Calculated properties

Rh8Hg3Zn2Sn3 (space group Pm-3m) by DFT-r2SCAN -> mean atomic volume 15.9 Å^3/atom
TlP6Cl (space group P1) by DFT-r2SCAN -> magnetic moment per atom 0.00 μB/atom
Au4Zn (space group I4/m) by DFT-PBE -> computed VBM–CBM gap 0.00 eV
LiReO4 (space group R-3m) by DFT-PBE -> computed direct band gap 4.34 eV
BaSmPt (space group P4/nmm) by DFT-r2SCAN (remark: 4f moments left out; the magnetic order is undecided) -> maximum atomic magnetic moment μ_max 0.03 μB, net magnetization 0.02 T, absolute value of the spin polarization at E_F 3 %
CaFe2OS2 (space group Pmmn) by DFT-r2SCAN -> theoretical density 3.66 g/cm3, ΔE vs. competing phases 24 meV per atom, atomization energy per atom 4.82 eV atom⁻¹, total density of states (TDOS) at E_F 0.21 per eV per atom
ZnSnN2 (space group Pmc21) by DFT-HSE06 -> computed VBM–CBM gap 1.30 eV
LiVF3 (space group P-31c) by r2SCAN+rVV10 -> maximum atomic magnetic moment μ_max 2.19 μB, net magnetization 0.00 T, energy of the lowest non-ferromagnetic order relative to the ferromagnetic state -164 meV per magnetic atom